Simulation summary

| Formula | Case | Method | Remark | Result |
|---|---|---|---|---|
| a Si vacancy near the interface of SiO2 on Si0.75Ge0.25(110) strained to Si | 0.8 Å into the Si0.75Ge0.25 from interface 1, at a site bonded to 1 O + 3 Si | DFT-HSE06 | one site in one model; includes a wider rearrangement of the stack; a charge may be bound only by the small cell; this method missed its lab check | effective U for charge state 0 0.64 eV; effective U for charge state -1 0.63 eV |
| substitutional La at the Si site near the interface between SiO2 and the polar faces of 4H-SiC | 0.9 Å from the SiO2/4H-SiC(000-1) interface (C face, interface 2), on the SiC side, site bonded to 4 C | TASK | one site in one model; includes a wider rearrangement of the stack; not converged with the cell's size; its depth differs with its charge | effective U for charge state -2 -3.56 eV |